First-principles data

With ωB97M-V//ωB97X-D3(BJ), we obtain for gaseous MnS (name: manganese monosulfide) (remark: not checked against measurements) an E(neutral) − E(anion) with both at the neutral equilibrium geometry of 1.68 eV.

Calculations on hexagonal LuNiAl (P-62m) (r2SCAN structure) with r²SCAN + Boltzmann transport with a constant mean free path (remark: not checked against measurements) yield an orbital contribution to the transverse MR ratio (3-axis avg., B·λ = 100 T·nm) of 2.6 %, an orbital contribution to the transverse MR ratio (3-axis avg., B·λ = 1000 T·nm) of 56 %, an orbital magnetoresistance with field parallel to current (average of three axes, B times mean free path = 100 T nm) of 1.4 % and an orbital magnetoresistance with field parallel to current (average of three axes, B times mean free path = 1000 T nm) of 26 %.

With ωB97M-V//ωB97X-D3(BJ), we obtain for the gas-phase dissociation Rh(MeCp)(CO)2⁻ → Rh(MeCp)(CO)⁻ + CO (remark: not checked against measurements) a fragmentation energy at 0 K of 1.16 eV.

Calculations on an N atom (in C6H18HfN3; bonded to 2 C and Hf) of the adsorbed product of the step Hf(NMe2)4 → Hf(NMe2)3* + NMe2* on clean GaN(10-10) surface (coverage 1.01 per nm²) with r²SCAN+rVV10 (remark: the product may have lower forms) yield a minimum N–C bond length of 1.44 angstrom, a maximum N–C bond length of 1.45 angstrom, a bond length d(N-Hf) of 2.07 angstrom and a vertical position with respect to the top non-H surface atom prior to adsorption of 3.6 angstrom.